First-principles data

[r²SCAN] CaAg2Au3 [R3m]: average DOS within approximately ±0.4 eV of the Fermi level = 0.343 states/eV per atom, maximum phonon frequency at Γ (simulation cell) = 226.2 1/cm, enthalpy of mixing ΔH_mix from the F-43m end members CaAu5 and CaAg5 = -59.49 meV per atom
[r²SCAN] Zr3TiV4Ge4 [I4mm]: average DOS within approximately ±0.4 eV of the Fermi level = 0.491 states/eV per atom